[DFT (PBEsol)] Mn3Cr2Fe3Co3Si5 [R3m] (remark: doubtful): ΔE_f = -0.43 eV/atom
[SevenNet-0 (machine-learned potential)] PdPtF8 [Imm2]: ΔE_f = -1.14 eV/atom